First-principles data

V₄O₃F₉ in P1, no. 1 / r2SCAN+U / E_f -2.94 eV per atom
SrGaP in Pnma, no. 62 / r2SCAN / E_f -0.95 eV per atom
Sc₃Mn₃Ge₂Si in P-62m, no. 189 / r2SCAN / E_f -0.70 eV per atom
LaIr2AlB in Cmcm / r2SCAN / E_f -0.83 eV per atom
Cu₂P₃O₁₀ in P2₁/m, no. 11 / r2SCAN / E_f -1.80 eV per atom
V₂S₃ (divanadium trisulfide) in P-1, no. 2 / r2SCAN / E_f -1.22 eV per atom
Cs₃TlF₆ in I4/mmm, no. 139 / r2SCAN / E_f -2.58 eV per atom
Y₃Zr₃IrTe₂ in P-62m, no. 189 / r2SCAN / E_f -0.91 eV per atom